Simulation summary

Formula	Space group	Case	Method	Remark	Result
HfSe2Te2W	P-6m2	-	rVV10	-	D(E) averaged from about 0.2 eV below to about 0.2 eV above E_F 0.386 states/eV per atom; G_VRH 9.95 GPa; E_Hill 27.30 GPa; C11 60.60 GPa; C12 49.49 GPa; C13 13.96 GPa
rocksalt NZr	Fm-3m	+3% uniaxial strain along [111], other dimensions held	HSE06	-	D(E) averaged from about 0.2 eV below to about 0.2 eV above E_F 0.292 states/eV per atom; average v_F 11.31 10⁵ m/s
GeMn2Pt	P4/mmm	-1.2% uniaxial strain along [100]	SCAN	-	D(E) averaged from about 0.2 eV below to about 0.2 eV above E_F 0.539 states/eV per atom; average v_F 4.803 10⁵ m/s; near-E_F spin polarization 4.90 %; largest atomic spin magnetic moment 3.899 μ_B
IrRe3	Pm-3m	-	WC	-	D(E) averaged from about 0.2 eV below to about 0.2 eV above E_F 0.755 states/eV per atom; average v_F 5.491 10⁵ m/s
Co2Ge2Y	I4/mmm	-3% biaxial strain in the (001) plane	WC	-	D(E) averaged from about 0.2 eV below to about 0.2 eV above E_F 0.469 states/eV per atom
Sc2TiNbGe2	P-4m2	-	MVS	-	D(E) averaged from about 0.2 eV below to about 0.2 eV above E_F 0.702 states/eV per atom
Hf2N4VZr	P4mm	-	HISS	not the ground state	D(E) averaged from about 0.2 eV below to about 0.2 eV above E_F 0.187 states/eV per atom; near-E_F spin polarization 6.16 %
Pt5Zn	C2/m	-	HSE06	-	D(E) averaged from about 0.2 eV below to about 0.2 eV above E_F 0.642 states/eV per atom
FeRh2Zr3	P4/mmm	-	r2SCAN	-	D(E) averaged from about 0.2 eV below to about 0.2 eV above E_F 0.737 states/eV per atom; near-E_F spin polarization 18.61 %; largest atomic spin magnetic moment 1.898 μ_B
Ag2BaGa2	I4/mmm	-	PBEsol+D3(BJ)	-	D(E) averaged from about 0.2 eV below to about 0.2 eV above E_F 0.602 states/eV per atom
AgAl4Ni2Ru	P4/mmm	-	LDA	-	D(E) averaged from about 0.2 eV below to about 0.2 eV above E_F 0.477 states/eV per atom
GaNi2Sb	P-6m2	on the lattice of Ni2SnSb	WC	-	D(E) averaged from about 0.2 eV below to about 0.2 eV above E_F 0.593 states/eV per atom; average v_F 5.874 10⁵ m/s
Ru2NiAl3	P-3m1	at 2.5 GPa	mBEEF	-	D(E) averaged from about 0.2 eV below to about 0.2 eV above E_F 0.215 states/eV per atom
Al4As3InN2	R3m	on the lattice of InGa4N2As3	PBEsol	-	D(E) averaged from about 0.2 eV below to about 0.2 eV above E_F 0.079 states/eV per atom
MoPtRuTa	Pmmm	-	r2SCAN+SOC	-	D(E) averaged from about 0.2 eV below to about 0.2 eV above E_F 0.694 states/eV per atom; average v_F 5.743 10⁵ m/s
Ir3Mg	Imm2	-	LDA	-	D(E) averaged from about 0.2 eV below to about 0.2 eV above E_F 0.456 states/eV per atom; average v_F 5.704 10⁵ m/s